{"compound": "diamond cubic Si", "space_group": "Fd-3m", "system": "B on Si's site next to interstitial C, in its lowest form at each charge", "method": "HSE06", "remark": "a charge isn't stable at this strain", "transition level above the valence band top at -2% biaxial strain in the (001) plane in the most favourable orientation (+1/0) [eV]": -0.220, "transition level above the valence band top at +2% biaxial strain in the (001) plane in the most favourable orientation (+1/0) [eV]": -0.207}
{"compound": "AlAs", "system": "vacancy-H pair (V_As–Hᵢ), in its lowest form at each charge", "method": "HSE06", "remark": "it may have changed its form; not checked against measurements", "transition level above the valence band top at -2% biaxial strain in the (001) plane in the most favourable orientation (+2/0) [eV]": 0.583}
{"compound": "zinc blende SiGe", "system": "Pt-on-Si substitution (Pt_Si), an ordered alloy, in its lowest form at each charge", "method": "HSE06", "remark": "the same atoms are lower as another defect; the spin is unsure; a charge isn't stable at this strain; not checked against measurements", "transition level above the valence band top at -2% biaxial strain in the (001) plane in the most favourable orientation (+1/0) [eV]": -0.013}